Calculated properties

r2SCAN+rVV10 run on Ba2 Ge1 Se5 Y1 in Cmc2₁, no. 36 finished: electric field gradient (EFG) V_zz at yttrium nuclei = 4.21 ×10²¹ V/m², EFG asymmetry parameter η at the Y site = 0.70, electric field gradient (EFG) V_zz at germanium nuclei = -8.23 ×10²¹ V/m², EFG asymmetry parameter η at the Ge site = 0.66, abs(C_Q) for Ge = 39.0 MHz, Ge NQR frequency ν_NQR (highest line) = 6.26 MHz
r2SCAN+rVV10 run on Ba1 Ni1 Sc1 Se3 in P1̄, no. 2 finished: Ni–Ni nearest-neighbor distance = 2.35 Å, first-neighbor distance r(Ni–Se) = 2.41 Å, first-neighbor distance r(Sc–Se) = 2.66 Å, first-neighbor distance r(Ba–Se) = 3.23 Å
r2SCAN+rVV10 run on Ca1 Cl5 Cs2 Na1 in Cmc2₁, no. 36 finished: energy above the ground-state hull = 61 meV per atom, crystal binding energy relative to isolated atoms = 3.71 eV/atom, ρ = 2.97 g/cm³
DFT-r2SCAN run on In8 Pt1 Sc2 in P4/mmm, no. 123 finished: Fermi-level DOS projected onto Sc 3d orbitals (per eV per Sc atom) = 0.64, Fermi-level DOS projected onto Pt 5d orbitals (per eV per Pt atom) = 0.19, Fermi-level DOS projected onto In 5s orbitals (per eV per In atom) = 0.10, Fermi-level DOS projected onto In 5p orbitals (per eV per In atom) = 0.22
DFT-HSE06 run on F7 Fe5 O3 in C2, no. 5 finished: largest sphere-integrated Fe moment magnitude = 4.01 μ_B, largest sphere-integrated O moment magnitude = 0.27 μ_B
DFT-r2SCAN run on Ni5CuZn6 in Cmmm (remark: elastically unstable) finished: ρ = 8.86 g/cm³
DFT-r2SCAN run on C2 Ga2 Nb1 Ta3 in P3m1, no. 156 finished: mean Bader basin volume V_Bader of Ta = 13.7 Å3, mean Bader basin volume V_Bader of Nb = 13.6 Å3, mean Bader basin volume V_Bader of Ga = 18.6 Å3, mean Bader basin volume V_Bader of C = 11.0 Å3
r2SCAN+U run on BaFeNpO5 in C2/c finished: net spin moment = 0.6 μ_B/atom